Computed values

Compound; System; Theory; Remark; E_t − E_v (+5/+4), a-InGaZnO₄ [eV]
C substituting for O near the a-SiO₂/a-InGaZnO₄ interface; 2.5 Å into the amorphous InGaZnO4 from interface 2; r2SCAN meta-GGA; "one site in one model; a metastable level in HSE06; the glass itself may hold the carrier; includes a wider rearrangement of the stack; an unsure charge correction; the same calculation in HSE06 missed its lab check"; 0.00